Computed values

Task: estimate the HSE06 result for Sr2MgBiP (Cmc2_1).
Answer: ε∞ 8.43, optical refractive index 2.90, birefringence magnitude 0.109, below-gap reflectance 0.238 and electronic polarisability 25.7 Å³ per formula unit

Q: What does r2SCAN + spin-orbit coupling give for holes in CuSn2As3 (Cc) (remark: The undoped crystal's own electrons and holes change the coefficient by 10 μV/K or more up to 10¹⁹ per cm³ at 300 K, up to 10²⁰ at 600 K and up to 10²⁰ at 900 K, and the second set's often at heavier doping and lower temperature too. Those values, of which some even have their sign reversed, hang on the overlap, and on giving electrons and holes the same relaxation time. r2SCAN can close a real gap)?
A: The S (900 K, doping 1e+18 cm⁻³) is -65 μV/K, the S (900 K, doping 1e+19 cm⁻³) is -55 μV/K, the S (900 K, doping 1e+20 cm⁻³) is 49 μV/K and the S (900 K, doping 1e+21 cm⁻³) is 88 μV/K.

Q: What does r2SCAN give for MnAlSi (I4mm) (remark: signs depend on the cell's orientation)?
A: The d33 (SHG) is 76.6 pm/V and the d31 (SHG) is -7.09 pm/V.

Q: What does r2SCAN give for CsCr5S8 (C2/m) (at 300 K)?
A: The median velocity of phonons carrying heat along the worst-conducting direction is 1.8 km/s and the median τ of heat-carrying phonons along the direction of lowest κ is 28 ps.

Task: estimate the r2SCAN+rVV10 result for arsenic triiodide (AsI3) (R-3) (at 300 K).
Answer: median mean free path (MFP) of heat-conducting phonons 7.9 nm, median heat-carrier speed 1.2 km/s and median phonon lifetime (heat-carrying modes) 6.8 ps

Task: estimate the r2SCAN+rVV10 result for ZrNBr (Pmmn) (at 600 K).
Answer: percentage ratio of third-order to harmonic forces under classical thermal sampling 18, Γ_4ph as a percentage of Γ_total for heat-carrying phonons 24 and coherence contribution to lattice thermal conductivity in percent 4

Q: What does r2SCAN+rVV10 give for HgGa4As4Se (R3m) (at 600 K)?
A: The ω at 50% κph accumulation (100 nm grains) is 79 cm⁻¹ and the ω at 90% κph accumulation (100 nm grains) is 151 cm⁻¹.

Q: What does r2SCAN + spin-orbit coupling give for holes in Ag2HgSiS4 (Pmn21) (remark: The undoped crystal's own electrons and holes change the coefficient by 10 μV/K or more up to 10¹⁸ per cm³ at 900 K, and the second set's often at heavier doping and lower temperature too. Those values hang on the gap, and on giving electrons and holes the same relaxation time. r2SCAN usually makes a gap too narrow. HSE06 gives these bands a gap of 1.65 eV)?
A: The maximum S²σ/τ at 300 K is 5.7 ×10¹⁰ W/(m K² s), the maximum S²σ/τ at 600 K is 16 ×10¹⁰ W/(m K² s) and the maximum S²σ/τ at 900 K is 25 ×10¹⁰ W/(m K² s).

Task: estimate the r2SCAN + spin-orbit coupling result for electrons in K3NaP2O6F2 (P-3m1).
Answer: S (600 K, doping 1e+18 cm⁻³) -502 μV/K, S (600 K, doping 1e+19 cm⁻³) -306 μV/K and S (600 K, doping 1e+20 cm⁻³) -130 μV/K

Task: estimate the r2SCAN result for Tb3Si2S8I (C2/c) (at 300 K).
Answer: lattice thermal conductivity 0.77 W/m-K, phonon thermal conductivity of the isotopically pure crystal 0.77 W/m-K, lattice contribution to the thermal conductivity with 100 nm grains 0.66 W/m-K, phonon thermal diffusivity Dph 0.48 mm²/s, isochoric heat capacity Cv 1.61 MJ/(m³ K) and heat-capacity-weighted mean anharmonic linewidth relative to frequency (%) 3.4

Task: estimate the r2SCAN+rVV10 result for YPaS4 (C2/m) (at 300 K).
Answer: percentage ratio of third-order to harmonic forces under classical thermal sampling 18, Γ_4ph as a percentage of Γ_total for heat-carrying phonons 13 and coherence contribution to lattice thermal conductivity in percent 1

Task: estimate the r2SCAN+rVV10 result for SnP2S6 (R3) (at 300 K).
Answer: ω at 50% κph accumulation (100 nm grains) 53 cm⁻¹ and ω at 90% κph accumulation (100 nm grains) 95 cm⁻¹